Calculated properties

melt-quenched amorphous InGaZnO$_4$ (quench rate 270 K/ps), O atom (bonded to 3 In and 1 Ga; 3.33 Å from the defect) at an O vacancy (charge 0; the missing O was bonded to 1 In and 2 Ga; nearest metals Ga at 1.7 Å, In at 2.0 Å, Ga at 2.1 Å, Ga at 3.0 Å and Zn at 3.3 Å) / r²SCAN (remark: such values missed their lab check; a learned potential made the glass) / ¹⁷O quadrupole coupling constant (C_Q) 2.67 MHz / electric field gradient asymmetry parameter 0.66
amorphous Ga-Zn-O with Ga:Zn = 1:5, O atom (bonded to 4 Zn; 2.68 Å from the defect) at interstitial H (charge -1; as H on metal; nearest metals Zn at 1.6 Å, Zn at 1.8 Å, Zn at 1.9 Å, Zn at 3.3 Å and Zn at 3.4 Å) / r²SCAN (remark: such values missed their lab check; a learned potential made the glass; usually not the lowest form at this charge) / ¹⁷O quadrupole coupling constant (C_Q) 1.71 MHz / electric field gradient asymmetry parameter 0.69
amorphous In$_2$O$_3$, O atom (bonded to 4 In at 2.07 to 2.33 Å), defect-free, melt-quenched sample 1 / r²SCAN (remark: such values missed their lab check; a learned potential made the glass) / ¹⁷O quadrupole coupling constant (C_Q) -2.05 MHz / electric field gradient asymmetry parameter 0.55
amorphous In-Ga-Zn oxide (In:Ga:Zn = 5:1:3), O atom (bonded to 1 In, 1 Ga and 1 Zn; 2.84 Å from the defect) at an O vacancy holding one H (charge +1; as H on metal; the missing O was bonded to 2 In, 1 Ga and 1 Zn; nearest metals Ga at 2.0 Å, In at 2.3 Å, In at 2.5 Å, Zn at 2.5 Å and In at 3.4 Å) / HSE06 on r2SCAN geometries (remark: such values missed their lab check; a learned potential made the glass) / ¹⁷O quadrupole coupling constant (C_Q) 5.09 MHz
In-Ga-Zn oxide (amorphous, 1:1:4 metal atomic ratio), O atom (bonded to 1 Ga and 3 Zn; 2.84 Å from the defect) at an O vacancy (charge +2; the missing O was bonded to 1 In, 1 Ga and 2 Zn; nearest metals Ga at 2.0 Å, Zn at 2.1 Å, Zn at 2.6 Å, In at 2.7 Å and Zn at 3.2 Å) / LAK on r2SCAN geometries (remark: such values missed their lab check; a learned potential made the glass; includes a lasting rearrangement of the glass) / ¹⁷O quadrupole coupling constant (C_Q) 3.42 MHz
In-Ga-Zn oxide (amorphous, 1:2:1 metal atomic ratio), O atom (bonded to 1 In and 2 Ga; 3.43 Å from the defect) at an O vacancy (charge +2; the missing O was bonded to 2 In and 1 Ga; nearest metals In at 2.4 Å, Ga at 2.6 Å, Ga at 2.8 Å, In at 3.0 Å and Ga at 3.2 Å) / HSE06 on r2SCAN geometries (remark: such values missed their lab check; a learned potential made the glass) / ¹⁷O quadrupole coupling constant (C_Q) 4.79 MHz
amorphous In-Ga-Zn oxide (In:Ga:Zn = 3:1:2), O atom (bonded to 3 In and 1 Zn at 1.97 to 2.32 Å), defect-free, quenched sample 7 / LAK on r2SCAN geometries (remark: such values missed their lab check; a learned potential made the glass) / ¹⁷O quadrupole coupling constant (C_Q) -3.73 MHz
In-Ga-Zn oxide (amorphous, 4:2:3 metal atomic ratio), O atom (bonded to 1 In and 1 Ga; 2.94 Å from the defect) at an O vacancy (charge 0; the missing O was bonded to 2 In, 1 Ga and 1 Zn; nearest metals In at 1.7 Å, Zn at 1.9 Å, In at 2.5 Å, Ga at 2.6 Å and Zn at 3.5 Å) / LAK on r2SCAN geometries (remark: such values missed their lab check; a learned potential made the glass; it may ionize in a larger cell) / ¹⁷O quadrupole coupling constant (C_Q) 4.54 MHz
amorphous In-Ga-Zn oxide (In:Ga:Zn = 5:1:6), O atom (bonded to 3 In; to 4 In without the defect; 2.91 Å from the defect) at an O vacancy holding one H (charge -1; as H on metal; the missing O was bonded to 1 In, 1 Ga and 1 Zn; nearest metals Ga at 1.8 Å, Zn at 2.1 Å, In at 2.7 Å, In at 3.0 Å and Zn at 3.0 Å) / HSE06 on r2SCAN geometries (remark: such values missed their lab check; a learned potential made the glass; it may ionize in a larger cell; metals trap two of the electrons, and in HSE06 such forms are almost never as stable as charge +1; includes a lasting rearrangement of the glass) / ¹⁷O quadrupole coupling constant (C_Q) 3.53 MHz
amorphous In-Zn-O with In:Zn = 1:1, O atom (bonded to 2 In and 1 Zn at 1.99 to 2.12 Å), defect-free, melt-quenched sample 1 / HSE06 on r2SCAN geometries (remark: such values missed their lab check; a learned potential made the glass; the sign means little, as η is near 1) / ¹⁷O quadrupole coupling constant (C_Q) 3.65 MHz
In-Ga-Zn oxide (amorphous, 1:1:2 metal atomic ratio), O atom (bonded to 2 In and 1 Zn; 3.45 Å from the defect) at an O vacancy (charge +2; the missing O was bonded to 2 In and 1 Ga; nearest metals In at 2.2 Å, Ga at 2.5 Å, In at 2.5 Å, Zn at 3.4 Å and In at 3.9 Å) / LAK on r2SCAN geometries (remark: such values missed their lab check; a learned potential made the glass; includes a lasting rearrangement of the glass) / ¹⁷O quadrupole coupling constant (C_Q) 4.73 MHz
amorphous In-Zn oxide (In:Zn = 1:2), O atom (of a hydroxyl; neighbours Zn at 2.04 Å (which has 4 O), Zn at 2.06 Å (3 O), Zn at 2.10 Å (5 O); H at 0.970 Å; 0.97 Å from the defect) at interstitial H (charge -1; as a hydroxyl; nearest metals Zn at 2.5 Å, Zn at 2.5 Å, Zn at 2.6 Å, Zn at 2.6 Å and In at 2.7 Å) / HSE06 on r2SCAN geometries (remark: such values missed their lab check; a learned potential made the glass; it may ionize in a larger cell; metals trap two of the electrons, and in HSE06 such forms are almost never as stable as charge +1) / ¹⁷O quadrupole coupling constant (C_Q) -6.59 MHz / electric field gradient asymmetry parameter 0.27
amorphous In-Zn-O with In:Zn = 1:3, O atom (bonded to 1 In and 3 Zn; to 4 Zn without the defect; 3.73 Å from the defect) at an O vacancy (charge 0; the missing O was bonded to 1 In and 3 Zn; nearest metals Zn at 1.4 Å, Zn at 1.8 Å, In at 2.0 Å, Zn at 2.5 Å and Zn at 3.1 Å) / HSE06 on r2SCAN geometries (remark: such values missed their lab check; a learned potential made the glass; the structure isn't a minimum in HSE06) / ¹⁷O quadrupole coupling constant (C_Q) 3.54 MHz
amorphous Ga-Zn oxide (Ga:Zn = 1:2), O atom (bonded to 2 Ga and 1 Zn; 3.54 Å from the defect) at interstitial H (charge -1; as a hydroxyl; nearest metals Zn at 2.3 Å, Zn at 2.4 Å, Ga at 2.6 Å, Ga at 2.6 Å and Ga at 2.9 Å) / r²SCAN (remark: such values missed their lab check; a learned potential made the glass; metals trap two of the electrons, and in HSE06 such forms are almost never as stable as charge +1) / ¹⁷O quadrupole coupling constant (C_Q) 5.10 MHz / electric field gradient asymmetry parameter 0.60
In-Ga-Zn oxide (amorphous, 3:2:1 metal atomic ratio), O atom (bonded to 3 In and 1 Ga; 3.14 Å from the defect) at interstitial H (charge +1; as a hydroxyl; nearest metals In at 2.5 Å, In at 2.7 Å, In at 2.7 Å, In at 2.9 Å and Ga at 2.9 Å) / HSE06 on r2SCAN geometries (remark: such values missed their lab check; a learned potential made the glass) / ¹⁷O quadrupole coupling constant (C_Q) -3.02 MHz